DFT results

We ran ωB97X-D3(BJ) on the transition state of the gas-phase reaction Ru(chd)(CO)2 + SiF(OH)(OSiH3)2 → RuH(OSiF(OSiH3)2)(chd)(CO)2 (singlet path; second reactant: a molecular model of a silanol beside a fluoride; surface modeled: silica; chd: 1,3-cyclohexadiene) and found that its abs(ν_imag) is 1166 cm-1 and its Hirshfeld fragment charge (first reactant) is 0.35 e.
We ran ωB97X-D3(BJ) on the transition state of the gas-phase abstraction Pt(acac)2 + H → Pt(CH3C(O)CHC(CH2)O)(acac) + H2 (doublet path; acac: acetylacetonate) and found that its abs(ν_imag) is 1495 cm-1, its Hirshfeld fragment charge (first reactant) is 0.01 e and its sum of atomic spin populations over the first reactant is 0.55.
We ran ωB97X-D3(BJ) on the transition state of the gas-phase protolysis WH2Cp2 + HI → WH2CpI + CpH (singlet path) and found that its abs(ν_imag) is 336 cm-1, its W–H distance for the extra bond between the two reactants is 2.35 Å, its MBO of the extra W–H bond between the two reactants is 0.14 and its Hirshfeld fragment charge (first reactant) is 0.57 e.
When the gas-phase addition TS for MoOCl4 + BCl3 → Mo(BCl2O)Cl5 (spin multiplicity 1, reaction step 2/2) is calculated with ωB97X-D3(BJ), the abs(ν_imag) is 129 cm-1 and the Hirshfeld fragment charge (first reactant) is 0.08 e.
When the transition state for the gas-phase protolysis reaction Ga(C2H5)3 + CH3OH → Ga(C2H5)2(CH3O) + C2H6 (on the singlet potential energy surface) is calculated with ωB97X-D3(BJ), the abs(ν_imag) is 1379 cm-1, the Ga–H distance for the extra bond between the two reactants is 1.85 Å, the MBO of the extra Ga–H bond between the two reactants is 0.12 and the Hirshfeld fragment charge (first reactant) is 0.05 e.
When the transition structure for gas-phase silyl-group transfer between Al(CH3)2Cl and Si2H6 to form Al(SiH3)(CH3)2 and SiH3Cl (on the singlet potential energy surface) is calculated with ωB97X-D3(BJ), the abs(ν_imag) is 289 cm-1, the Al–Si distance for the extra bond between the two reactants is 2.82 Å, the MBO of the extra Al–Si bond between the two reactants is 0.20 and the Hirshfeld fragment charge (first reactant) is -0.02 e.
We ran ωB97X-D3(BJ) on the transition state for the gas-phase protolysis reaction SiHCl3 + CH3CH(CH3)OH → SiHCl2OCH(CH3)2 + HCl (on the singlet potential energy surface) and found that its abs(ν_imag) is 218 cm-1 and its Hirshfeld fragment charge (first reactant) is -0.26 e.
We ran ωB97X-D3(BJ) on the transition state of the gas-phase abstraction SiH2I2 + Cl → SiHI2 + HCl (doublet path) and found that its abs(ν_imag) is 448 cm-1, its Hirshfeld fragment charge (first reactant) is -0.01 e and its sum of atomic spin populations over the first reactant is 0.05.
We ran ωB97X-D3(BJ) on the transition state of the gas-phase protolysis Mo(CH2CHCH2)Cp(CO)2 + N2H4 → Mo(CH2CHCH2)(NH2NH)(CO)2 + CpH (on the singlet potential energy surface) and found that its abs(ν_imag) is 1310 cm-1 and its Hirshfeld fragment charge (first reactant) is -0.18 e.
When the transition state of the gas-phase protolysis TaBr5 + N2H4 → Ta(NH2NH)Br4 + HBr (singlet path, step 2 of 2) is calculated with ωB97X-D3(BJ), the abs(ν_imag) is 424 cm-1 and the Hirshfeld fragment charge (first reactant) is -0.26 e.
We ran ωB97X-D3(BJ) on the activated complex through which MoO2I2 and SiH2Cl2 exchange ligands in the gas phase to form MoH(O)2I and SiHCl2I (on the singlet potential energy surface) and found that its abs(ν_imag) is 116 cm-1, its Mo–Si distance for the extra bond between the two reactants is 3.28 Å, its MBO of the extra Mo–Si bond between the two reactants is 0.17 and its Hirshfeld fragment charge (first reactant) is 0.04 e.
We ran ωB97X-D3(BJ) on the transition state for the gas-phase protolysis reaction TaF5 + CH3OH → Ta(CH3O)F4 + HF (on the singlet potential energy surface) and found that its abs(ν_imag) is 278 cm-1 and its Hirshfeld fragment charge (first reactant) is -0.09 e.
We ran ωB97X-D3(BJ) on the transition state of the gas-phase silylation GeCl4 + SiH4 → GeCl3SiH3 + HCl (singlet path) and found that its abs(ν_imag) is 1090 cm-1, its Ge–H distance for the extra bond between the two reactants is 1.75 Å, its MBO of the extra Ge–H bond between the two reactants is 0.25, its Cl–Si distance for the extra bond between the two reactants is 3.44 Å, its MBO of the extra Cl–Si bond between the two reactants is 0.12 and its Hirshfeld fragment charge (first reactant) is -0.20 e.
We ran ωB97X-D3(BJ) on the transition state of the gas-phase reaction CH3C(O)OH + SiH(OSiH3)3 → H2 + Si(OSiH3)3(OC(O)(CH3)) (singlet path; second reactant: a molecular model of a hydride; surface modeled: silica) and found that its abs(ν_imag) is 477 cm-1 and its Hirshfeld fragment charge (first reactant) is 0.23 e.
We ran ωB97X-D3(BJ) on the transition state of the gas-phase oxidative addition RhCl(CO) + H2 → RhH2Cl(CO) (singlet path) (remark: spin-contaminated) and found that its abs(ν_imag) is 39 cm-1 and its Hirshfeld fragment charge (first reactant) is 0.00 e.
When the transition state of the gas-phase reaction MoOCl4 + HOSiH2OSiH2OH → Mo(OSiH2OSiH2OH)(OH)Cl4 (singlet path; second reactant: a molecular model of a pair of neighbouring silanols; surface modeled: silica) is calculated with ωB97X-V, the abs(ν_imag) is 1159 cm-1 and the Hirshfeld fragment charge (first reactant) is 0.10 e.